Within r2SCAN meta-GGA, Al15AuCu4La5(1110) in I4mm, no. 107 (Cu4Au termination above La5Al10) is found to have a vacuum work function of 3.77 eV.
An O self-interstitial in YLa3O6 in R-3, no. 148 was studied in r2SCAN with HSE06 band edges, where its (-2/0) transition level above the valence band equals 1.99 eV and its (-2/0) transition level below the conduction band equals 3.39 eV.
Within HSE06 hybrid DFT, a vacant Cu site in Al2CuAgSe4 in I-42m, no. 121 is found to have a (-1/0) acceptor level above the valence band of 0.14 eV and a (-1/0) acceptor level below the conduction band of 1.60 eV.
Within r2SCAN meta-GGA, CdCu2SiTeSe3(110) in Cm, no. 8 (half a layer of Te termination above Cu, from the bulk band edges) is found to have an ionization potential of 5.40 eV.
Within r2SCAN meta-GGA, AlPt7Ca2P3(101) in I-4m2, no. 119 (half a layer of Ca termination above Pt) is found to have a vacuum work function of 3.91 eV.
Within r2SCAN meta-GGA, V3BiSr2O11(10-1) in P-1, no. 2 (O termination above O, O, SrO, SrVO, BiVO2 and V) is found to have an E_surf of 0.53 J m⁻².
Copper dissolved at low concentration in full-Heusler AlFeCo2 was studied in r2SCAN meta-GGA (remark: it replaces Co), where its solution energy at the solubility limit equals 0.10 eV, its solute relaxation volume equals 5.0 Å³ per solute atom and its impurity moment μ_imp equals 0.1 μB.
The Ca_Sb–Sb_Ca double antisite in anti-Ruddlesden-Popper Ca4Sb2O in I4/mmm, no. 139 (charge: 0) was studied in r2SCAN+rVV10, where its formation energy of a close antisite pair equals 8.02 eV.